formula	symmetry	functional	remark	maximum zone-center phonon frequency (no LO-TO splitting) [cm⁻¹]
CrAsTe	Pca2_1	DFT (r2SCAN)	without LO-TO splitting	257
ZnBeTe2	Pmn2_1	r2SCAN+rVV10	without LO-TO splitting	486